Formula & Symmetry & Theory & Remark & Heat of formation [eV per atom] \\
\hline
Re$_{3}$Ga & No. 139 & SCAN & doubtful: it includes the strain energy of another functional's geometry & 0.3 \\